DFT results

silver aluminum sulfide (P3m1) | PBE | density 4.42 g/cm^3 | formation energy with respect to competing phases 68 meV atom⁻¹ | atomisation energy per atom 3.72 eV per atom; vs experiment: AgAlS2 (chalcopyrite, I-42d): density 3.94 g/cm³
Ta<sub>2</sub>Ba<sub>2</sub>Ra<sub>2</sub>O<sub>9</sub> (P6<sub>3</sub>/mmc) | r2SCAN | enthalpy of formation -3.18 eV per atom
K2Ba2OTe2 (I4/mmm) | HSE06 | theoretical E<sub>gap</sub> 3.27 eV
alpha-Mg3Bi2 (P-3m1) | HSE06 | theoretical smallest valence-to-conduction band separation at the same k-point 0.38 eV